Calculated properties

PBEsol ΔSCF on r2SCAN geometries predicts that a defect pair of a Ga substitutional and a S substitutional in diamond-cubic Ge (at the measured lattice, charge +1, atom: Ga with 3 Ge at 2.42 Å and 1 S at 2.60 Å, part of the defect) (remark: such values missed their lab check, which had only other elements; one k-point can split like atoms by about 0.3 eV; less sure, as charge may have moved towards the hole) has a Ga 2p BE shift referenced to the gallium-on-germanium defect with charge -1 of 0.92 eV.

rev-vdW-DF2 predicts that the reaction HfNF3* + H* → HfNF2* + HF* on Hf/N-terminated HfN(100) (remark: a much lower path may exist; the saddle is mainly another motion than the bond's breaking; a reactant or product has no intact minimum) has a r(Hf···F) of the scissile bond in the transition structure of 3.09 Å, a transition-state F–H distance for the bond being formed of 0.97 Å, an abs(ν_imag) at the TS, rigid slab of 215 cm⁻¹, a q_ads(TS), net Bader charge of -1.19 e and an E_ZPE(TS) − E_ZPE(IS) of 0.07 eV.

DFT-PBEsol gives SiC (F-43m) ((111) biaxial tension, equal in-plane strains, zero out-of-plane normal stress) an in-plane Cauchy stress (σ1 + σ2)/2 under 0.8% biaxial strain of 4.60 GPa, an in-plane Cauchy stress (σ1 + σ2)/2 under 2% biaxial strain of 10.9 GPa, an in-plane Cauchy stress (σ1 + σ2)/2 under 4% biaxial strain of 19.9 GPa, an in-plane Cauchy stress (σ1 + σ2)/2 under 6% biaxial strain of 27.3 GPa, an in-plane Cauchy stress (σ1 + σ2)/2 under 8% biaxial strain of 33.3 GPa and an in-plane Cauchy stress (σ1 + σ2)/2 under 10% biaxial strain of 37.9 GPa.

r2SCAN+rVV10//rev-vdW-DF2 gives the dissociation of adsorbed SiH4 into adsorbed SiH3 and H on CO-precovered Co/Si-terminated CoSi(100) (3.4 CO/nm²) (1.17 nm² surface supercell) (remark: the same calculation in rev-vdW-DF2 missed its lab check on clean surfaces' barriers; the slab's lower magnetic state isn't used) a reverse activation barrier from the separately adsorbed products of 0.58 eV and a transition-state energy referenced to the vapour-phase reactant of -1.24 eV.